crystal, symmetry, functional, remark, result
tetragonal Mo2W2GeSi7, P4mm, PBEsol, -, DOS near E_F (about ±0.4 eV) 0.130 states/eV per atom; G_H 186.7 GPa; Young's modulus E in the Hill approximation 436.7 GPa; elastic stiffness coefficient c11 414.0 GPa; elastic stiffness coefficient c12 126.3 GPa; elastic stiffness coefficient c13 98.51 GPa
trigonal HfTi5N6, P-3m1, LDA, -, DOS near E_F (about ±0.4 eV) 0.399 states/eV per atom
orthorhombic GaAgHf, Amm2, WC, -, DOS near E_F (about ±0.4 eV) 0.547 states/eV per atom
TaPd2, Cmcm, SOGGA, -, DOS near E_F (about ±0.4 eV) 0.591 states/eV per atom; G_H 63.89 GPa; Young's modulus E in the Hill approximation 175.5 GPa; maximum zone-centre phonon frequency ω_max of the modelled cell 219.6 1/cm; isotropic Poisson ratio (VRH) 0.374; polycrystalline longitudinal elastic wave velocity v_l 4.723 km/s
tetragonal SnLaP2, P4/mmm, HSE06, doubtful, DOS near E_F (about ±0.4 eV) 0.290 states/eV per atom
monoclinic AgNi3, C2/m, r2SCAN, -, DOS near E_F (about ±0.4 eV) 1.034 states/eV per atom; degree of spin polarisation around E_F -71.68 %; maximum zone-centre phonon frequency ω_max of the modelled cell 271.2 1/cm; maximum local spin moment 0.851 μB
monoclinic Sr2GeTe5, Cm, PBEsol, -, DOS near E_F (about ±0.4 eV) 0.214 states/eV per atom; maximum zone-centre phonon frequency ω_max of the modelled cell 186.0 1/cm
monoclinic CrAl2Y6N3, C2/m, PBEsol, not the ground state, DOS near E_F (about ±0.4 eV) 0.595 states/eV per atom; degree of spin polarisation around E_F 8.08 %; G_H 48.58 GPa; Young's modulus E in the Hill approximation 121.8 GPa; maximum zone-centre phonon frequency ω_max of the modelled cell 428.7 1/cm; maximum local spin moment 4.000 μB